When N substituting for C close to the interface between SiO2 and 4H-SiC(11-20) (4H-SiC side, 2.4 Å from interface no. 1) is calculated with DFT-HSE06 (remark: one site in one model; this method missed its lab check), the transition level above valence band of 4H-SiC (+1/0) is 1.74 eV and the transition level above valence band of 4H-SiC (0/-1) is 1.98 eV.